InF3(s) (space group R-3c), etch reaction InF3(s) + DME(g) → InF3(DME)(g) (DME = 1,2-dimethoxyethane); r2SCAN+rVV10; ΔE_overall per atom removed 1.87 eV
HfF4(100) surface, reaction Hf* + 4 F* + 4 CF3COOH(g) → Hf vacancy + Hf(CF3COO)4(g) + 4 HF(g) at a top Hf atom (originally bonded to 6 F), A = 1.52 nm² per surface cell; rev-vdW-DF2//r2SCAN+rVV10 (remark: r2SCAN+rVV10 missed its lab check on which materials etch); ΔE_overall per atom removed 3.61 eV
MgF2(s) (space group P42/mnm), etch reaction MgF2(s) + CH3CN(g) → MgF2(CH3CN)(g); r2SCAN+rVV10; ΔE_overall per atom removed 3.28 eV
ZnF2(s) (space group P42/mnm), etch reaction ZnF2(s) + 2 NMe3(g) → ZnF2(NMe3)2(g); r2SCAN+rVV10; ΔE_overall per atom removed 0.63 eV
fluorinated (110)-oriented rutile SnO2 with a surface fluorine concentration of 9.3 atoms nm⁻², reaction Sn* + 4 F* + 2 NMe3(g) → Sn vacancy + SnF4(NMe3)2(g) at a top Sn atom (originally bonded to 5 O and 1 F), A = 1.29 nm² per surface cell; rev-vdW-DF2//r2SCAN+rVV10 (remark: not checked against measurements; sensitive to the slab's thickness); ΔE_overall per atom removed 2.05 eV
MgCl2(s) (space group R-3m), etch reaction MgCl2(s) + CH3SH(g) → MgCl(SCH3)(g) + HCl(g); HSE06-D3(BJ)//r2SCAN+rVV10 (remark: only r2SCAN+rVV10 has a lab check's verdict); ΔE_overall per atom removed 3.64 eV
CuCl(s) (space group F-43m), etch reaction CuCl(s) + PEt3(g) → CuCl(PEt3)(g); HSE06-D3(BJ)//r2SCAN+rVV10 (remark: only r2SCAN+rVV10 has a lab check's verdict); ΔE_overall per atom removed 0.12 eV
FeCl2(10-14) surface, reaction Fe* + 2 Cl* + CH4(g) → Fe vacancy + FeCl(CH3)(g) + HCl(g) at a top Fe atom (originally bonded to 5 Cl), A = 1.50 nm² per surface cell; HSE06-D3(BJ)//r2SCAN+rVV10 (remark: r2SCAN+rVV10 missed its lab check on which materials etch; includes a rearrangement of the surface; the vacancy's form may be peculiar to r2SCAN+rVV10); ΔE_overall per atom removed 5.48 eV
fluorinated m-HfO2(-111), F areal density 18.3 × 10¹⁴ cm⁻², reaction Hf* + 4 F* + Sn(acac)2(g) → Hf vacancy + HfF3(acac)(g) + SnF(acac)(g) at a top Hf atom (originally bonded to 6 F; already out on the surface, 6.3 Å from its lattice site), rebuilt surface, 1.31 nm² simulation cell; HSE06-D3(BJ)//r2SCAN+rVV10 (remark: r2SCAN+rVV10 missed its lab check on which materials etch; the surface has many rebuilt forms, and lower ones may exist; the surface is metastable, as it has a lower form); ΔE_overall per atom removed 1.94 eV
bulk LiF (space group Fm-3m), etch reaction LiF(s) + CH3COOH(g) → Li(CH3COO)(g) + HF(g); rev-vdW-DF2//r2SCAN+rVV10 (remark: only r2SCAN+rVV10 has a lab check's verdict); ΔE_overall per atom removed 2.41 eV
(-111)-oriented β-ZrF4 surface, reaction Zr* + 4 F* + 4 HCOOH(g) → Zr vacancy + Zr(HCOO)4(g) + 4 HF(g) at a top Zr atom (originally bonded to 6 F), A = 1.80 nm² per surface cell; RPBE//r2SCAN+rVV10 (remark: r2SCAN+rVV10 missed its lab check on which materials etch); ΔE_overall per atom removed 2.37 eV
SnF4(s) (space group I4/mmm), etch reaction SnF4(s) + 4 HBr(g) → SnBr4(g) + 4 HF(g); HSE06-D3(BJ)//r2SCAN+rVV10 (remark: only r2SCAN+rVV10 has a lab check's verdict); ΔE_overall per atom removed -0.88 eV
CdF2(111) surface, reaction Cd* + 2 F* + 2 SiH4(g) → Cd vacancy + CdH2(g) + 2 SiH3F(g) at a top Cd atom (originally bonded to 7 F), A = 1.50 nm² per surface cell; ωB97M-V//r2SCAN+rVV10 (remark: r2SCAN+rVV10 missed its lab check on which materials etch); ΔE_overall per atom removed 2.79 eV
PbF2(s) (space group Fm-3m), etch reaction PbF2(s) + HBr(g) → PbFBr(g) + HF(g); RPBE//r2SCAN+rVV10 (remark: only r2SCAN+rVV10 has a lab check's verdict); ΔE_overall per atom removed 0.86 eV
LaCl3(s) (space group P63/m), etch reaction LaCl3(s) + 2 NMe3(g) → LaCl3(NMe3)2(g); ωB97M-V//r2SCAN+rVV10 (remark: only r2SCAN+rVV10 has a lab check's verdict); ΔE_overall per atom removed 1.02 eV
fluorinated (111) surface of cubic bixbyite In2O3, 3.4 F atoms/nm², reaction In* + 3 F* + 2 PEt3(g) → In vacancy + InF3(PEt3)2(g) at a top In atom (originally bonded to 3 O and 3 F), A = 1.78 nm² per surface cell; RPBE//r2SCAN+rVV10 (remark: not checked against measurements); ΔE_overall per atom removed 1.95 eV
LaF3(s) (space group P-3c1), etch reaction LaF3(s) + Htfac(g) → LaF2(tfac)(g) + HF(g) (tfac = trifluoroacetylacetonate); ωB97M-V//r2SCAN+rVV10 (remark: only r2SCAN+rVV10 has a lab check's verdict); ΔE_overall per atom removed 4.18 eV
sixfold-coordinated site on the α-AlF3 (01-12) surface, reaction Al* + 3 F* + 3 HI(g) → Al vacancy + AlI3(g) + 3 HF(g) at a top Al atom (originally bonded to 6 F), A = 1.92 nm² per surface cell; rev-vdW-DF2//r2SCAN+rVV10 (remark: r2SCAN+rVV10 missed its lab check on which materials etch); ΔE_overall per atom removed 5.82 eV
MnCl2(10-14) surface, reaction Mn* + 2 Cl* + HCOOH(g) → Mn vacancy + MnCl(HCOO)(g) + HCl(g) at a top Mn atom (originally bonded to 5 Cl), A = 1.58 nm² per surface cell; RPBE//r2SCAN+rVV10 (remark: r2SCAN+rVV10 missed its lab check on which materials etch); ΔE_overall per atom removed 1.41 eV
amorphous HfOF2, reaction Hf* + 4 F* + 3 SiI4(g) → Hf vacancy + HfFI3(g) + 3 SiFI3(g) at a top Hf atom (originally bonded to 6 F), 1.39 nm² cell; ωB97M-V//r2SCAN+rVV10 (remark: r2SCAN+rVV10 missed its lab check on which materials etch; one site of one small amorphous model); ΔE_overall per atom removed 2.35 eV
δ-ZnCl2(100), reaction Zn* + 2 Cl* + PEt3(g) → Zn vacancy + ZnCl2(PEt3)(g) at a top Zn atom (originally bonded to 4 Cl), 1.82 nm² cell; HSE06-D3(BJ)//r2SCAN+rVV10 (remark: not checked against measurements); ΔE_overall per atom removed 1.34 eV
NiF2(110) surface, reaction Ni* + 2 F* + CH3OH(g) → Ni vacancy + NiF(OCH3)(g) + HF(g) at a top Ni atom (originally bonded to 5 F), A = 1.20 nm² per surface cell; rev-vdW-DF2//r2SCAN+rVV10 (remark: r2SCAN+rVV10 missed its lab check on which materials etch); ΔE_overall per atom removed 3.91 eV
CoCl2(10-14) + 1 CoCl2 unit, reaction Co* + 2 Cl* + N2H4(g) → CoCl2(N2H4)(g) at the added Co atom (originally bonded to 4 Cl), A = 1.49 nm² per surface cell; r2SCAN+rVV10 (remark: not checked against measurements); ΔE_overall per atom removed 0.08 eV
chlorinated m-HfO2(-111), Cl areal density 9.2 × 10¹⁴ cm⁻², reaction Hf* + 4 Cl* + 2 iPrOH(g) → Hf vacancy + HfCl2(OiPr)2(g) + 2 HCl(g) at a top Hf atom (originally bonded to 4 O and 3 Cl), A = 1.31 nm² per surface cell; r2SCAN+rVV10 (remark: this method missed its lab check on which materials etch; includes the strain of a crowded layer; may include a rearrangement of the surface); ΔE_overall per atom removed 1.69 eV